Ag3Ge5P6 (space group I-43m), (411) surface by r2SCAN meta-GGA (remark: perhaps lowered by a distortion) → E_surf 0.9 J/m²
MgHfAs2 (space group P-3m1), (10-10) surface by r2SCAN meta-GGA → E_surf 1.0 J/m²